Crystal  Symmetry  System  Functional  Remark  Net spin moment of the cell [μB]  Largest spin moment on one atom [μB]
double perovskite cesium sodium scandium chloride  -  Ti_Sc, 1 in 4  GGA-PBEsol  -  1  0.764
In₂AlN₃  P3m1, #156  V_Al⁰, 24-atom cell  r²SCAN  -  3  0.579
α-iron  -  Nᵢ⁰, 32-atom cell  GGA-PBEsol  doubtful: two programs disagree under PBEsol  67.4  2.228
ScGaO₃  C2/m, #12  N_O (next to 1 Ga and 2 Sc), 8.33% N  GGA-PBEsol  -  0.999  0.526